Calculated properties

crystal	space group	case	measured	functional	remark	result
NaLiCdTiO4	I-4, No. 82	+3% biaxial strain in the (001) plane, other dimensions held	-	r²SCAN+D3(BJ)	-	direction-averaged optical dielectric constant 3.322; long-wavelength refractive index n∞ averaged over polarisation directions 1.823; refractive index difference ne − no 0.046
Ti4Pt4In2BiSb	I-4, No. 82	+1.5% uniaxial strain along [110]	-	DFT (r2SCAN)	-	min. optical phonon freq. at Γ (imag. as negative) 73.61 cm⁻¹
TiV3C2	P3m1, No. 156	-	-	DFT (r2SCAN)	-	heat of formation -0.61 eV atom⁻¹
Ag3BiS4	C2/m, No. 12	-	-	DFT-PBEsol	without LO-TO splitting	highest optical phonon frequency at Γ 275 cm⁻¹
Pb2In2O5	P4/mmm, No. 123	on the lattice of Ba2In2O5	-	hybrid DFT (HSE06)	-	computed band-gap energy 1.96 eV
Ti3Ru4Al	Pmmm, No. 47	-	-	MACE-MPA-0 (machine-learned potential)	-	V/N 14.3 Å^3/atom
Ge3Si5	R3m	-	-	DFT (LDA)	-	heat of formation 0.02 eV atom⁻¹
ordered HgS0.5Te0.5	P3m1, No. 156	-	-	CHGNet 0.3.0 (machine-learned potential)	doubtful: it relaxed to a cell whose proportions differ from the given one's by over 8%; without LO-TO splitting	highest optical phonon frequency at Γ 225 cm⁻¹
beta-GaS	P63/mmc	+2% uniaxial strain along [11-20]	unstrained GaS (hexagonal, P63/mmc): smallest direct gap 3.05 eV	DD-PBE0	-	computed minimum direct energy gap 2.649 eV
InSb2S	P-1, No. 2	on the lattice of InSb2Se	-	DFT (r2SCAN)	-	computed band-gap energy 0.90 eV
TaNbMo2P4	Pmm2	-	-	PET-OMAD-S (machine-learned potential)	-	modulus of rigidity (Hill average) 109.9 GPa; VRH-averaged elastic modulus E 278.9 GPa; Poisson's ratio from the Hill-averaged bulk and shear moduli 0.268; polycrystalline longitudinal sound velocity 6.473 km s⁻¹; transverse sound velocity vt of the polycrystalline aggregate 3.643 km s⁻¹; Debye temperature from elastic wave velocities 491.8 K
CaBi2S4	C2/m	-	-	DFT (r2SCAN)	-	direction-averaged optical dielectric constant 6.719; long-wavelength refractive index n∞ averaged over polarisation directions 2.592
ordered Hf0.5Zr1.5Pd	P4mm, No. 99	at 4 GPa	-	DFT-PBEsol	-	V/N 18.7 Å^3/atom
HfIrCuAl	F-43m, No. 216	-	-	RPA@r²SCAN	-	heat of formation -0.67 eV atom⁻¹
Cs4BeAs2	R-3m, No. 166	on the lattice of Cs4BeP2	-	DFT (r2SCAN)	-	min. optical phonon freq. at Γ (imag. as negative) 30.53 cm⁻¹; direction-averaged optical dielectric constant 4.689; long-wavelength refractive index n∞ averaged over polarisation directions 2.165
Cs2AuAlH6	Cm, No. 8	-	-	PET-OMat-S (machine-learned potential)	-	bulk modulus B 7 GPa
CoAuAg2	R3m, No. 160	-	-	DFT-PBEsol	-	heat of formation 0.22 eV atom⁻¹
Na3TeF	Pm-3m	-	-	DFT (LDA)	-	min. optical phonon freq. at Γ (imag. as negative) 116.2 cm⁻¹
Cs2AuI	R-3m, No. 166	-	-	SevenNet-0 (machine-learned potential)	-	bulk modulus B 8 GPa
FeIr5	Cmmm	+2.4% uniaxial strain along [100]	-	v2-sregTM	-	net magnetization 0.00 μB/atom
MgY2Ag	Fm-3m, No. 225	-	-	DFT-PBEsol	-	DOS within ~0.2 eV of EF 1.198 states/eV per atom; mean Fermi velocity ⟨vF⟩ 2.474 10⁵ m/s; modulus of rigidity (Hill average) 24.07 GPa; VRH-averaged elastic modulus E 63.32 GPa; elastic tensor component C11 76.12 GPa; elastic tensor component C12 47.61 GPa
vacancy-ordered double perovskite cesium hafnium bromide	Fm-3m, No. 225	-	-	PBEsol+D3(BJ)-ATM	-	V/N 32.2 Å^3/atom
La2Rh3Zn	R-3m, No. 166	-	-	DFT-PBEsol	-	in-plane ρλ product 16.15 10⁻¹⁶ Ω m²; ρ0λ along c 12.67 10⁻¹⁶ Ω m²; Poisson's ratio from the Hill-averaged bulk and shear moduli 0.361; polycrystalline longitudinal sound velocity 4.263 km s⁻¹; transverse sound velocity vt of the polycrystalline aggregate 1.988 km s⁻¹; Debye temperature from elastic wave velocities 252.9 K
CoNi2In2	P3m1, No. 156	-	-	PET-OMat-S (machine-learned potential)	-	modulus of rigidity (Hill average) 26.78 GPa; VRH-averaged elastic modulus E 74.08 GPa; elastic tensor component C11 154.1 GPa; elastic tensor component C12 108.4 GPa; elastic tensor component C13 70.79 GPa; elastic tensor component C33 150.0 GPa
Si5C	Imm2	-	-	GFN1-xTB (tight binding)	doubtful: the gap is so narrow that the bands may be crossed or inverted	computed band-gap energy 0.10 eV
KRbIn2As2O	Cm, No. 8	-	-	DFT-PBEsol	-	average electron effective mass 0.13 m₀
BaScCu2Ge2	P-3m1, No. 164	-	-	PET-OMat-S (machine-learned potential)	-	heat of formation -0.55 eV atom⁻¹
AcAgOSe	P4/nmm	+1.5% biaxial strain in the (110) plane, other dimensions held	-	r²SCAN+D3(BJ)	without LO-TO splitting	highest optical phonon frequency at Γ 422 cm⁻¹
Y2Ir2In	Immm, No. 71	+3% biaxial strain in the (100) plane	-	PET-OMAD-S (machine-learned potential)	-	min. optical phonon freq. at Γ (imag. as negative) 84.13 cm⁻¹
Pb5ZnS5Te	Cm, No. 8	-	-	PET-OMat-S (machine-learned potential)	-	min. optical phonon freq. at Γ (imag. as negative) 29.95 cm⁻¹
K2NaLiSSe	Pmm2, No. 25	+1% biaxial strain in the (100) plane, other dimensions held	-	DFT (r2SCAN)	-	min. optical phonon freq. at Γ (imag. as negative) 72.87 cm⁻¹; direction-averaged optical dielectric constant 3.451; long-wavelength refractive index n∞ averaged over polarisation directions 1.858
CuPt-ordered In0.5Al0.5P	-	-	-	GFN1-xTB (tight binding)	-	V/N 23.8 Å^3/atom